Calculated properties

Formula	Symmetry	Method	Remark	Formation enthalpy [eV/atom]	experiment
Pd7Sn	No. 225	HSE06 hybrid DFT	-	-0.4	-
Ba3SeTe2	No. 71	vdW-DF3-opt2	-	-1.9	-
TiVC	I41md	HSE06 hybrid DFT	-	-0.7	-
Ti4Zn	No. 139	r2SCAN+D3(BJ)-ATM	-	-0.1	-
SnGeSe3	No. 148	rVV10	-	-0.2	-
SrPt3Si2	No. 191	r2SCAN meta-GGA	-	-0.9	-
SrLaPd6Au4	No. 71	WC	-	-0.5	-
B2CSe	No. 122	HSE06 hybrid DFT	doubtful: it includes the strain energy of another functional's geometry	0.0	-
ordered ZrS0.5Se1.5	No. 2	r2SCAN meta-GGA	doubtful: it includes the strain energy of another functional's geometry	-1.6	-
In2B3As4Sb	No. 8	HSE06 hybrid DFT	-	0.1	-
PN2F5	No. 1	BEEF-vdW	doubtful	-2.0	-
Sr2PtZn	No. 38	GGA-PBEsol	-	-0.5	-
Pb5S3Te2	I-4m2	rVV10	-	-0.3	-
coloradoite (HgTe)	-	WC	-	-0.1	formation enthalpy = -7.6 kcal/mol (298 K)
SrNiAuZn2	No. 63	BLYP	-	-0.5	-
Hg7S3Te4	No. 44	BLYP	doubtful: it includes the strain energy of another functional's geometry	-0.2	-
BeZnPb2Sb3P	No. 1	r2SCAN+SOC	doubtful: it includes the strain energy of another functional's geometry	0.0	-
Al2Ga2NAs3	No. 25	GGA-PBEsol	-	-0.3	-
CaPt3P	No. 99	GGA-PBEsol	-	-0.9	-
CdHgC4N4S4	I-4	GGA-PBEsol	-	0.2	-
SrNiSeO6	No. 149	HSE06 hybrid DFT	-	-1.3	-
LaAu2GeSi	No. 107	GGA-PBEsol	-	-0.7	-
CaTiPt2In	No. 119	PET-MAD-S 1.6 (machine-learned potential)	-	-0.8	-
ordered Ge0.1Si0.9	No. 82	DFT-LDA	doubtful: it includes the strain energy of another functional's geometry	0.0	-
ZnIn2SiP4	I-42m	r2SCAN meta-GGA	-	-0.4	-
SnPtS2Te2	P3m1	r2SCAN+D3(BJ)	-	-0.5	-
ScPdAg	No. 63	BEEF-vdW	-	-0.6	-
In2Al3P4As	Imm2	PBEsol+D3(BJ)	doubtful: it includes the strain energy of another functional's geometry	-0.3	-
Zr3FeRh2	No. 123	GGA-PBEsol	-	-0.6	-
ordered Ge0.5Si0.5O2	No. 17	r2SCAN meta-GGA	-	-2.4	-
K2PbSnCl6	No. 146	r2SCAN+rVV10+SOC	-	-1.7	-
NiAl4	No. 166	HSE06 hybrid DFT	-	-0.2	-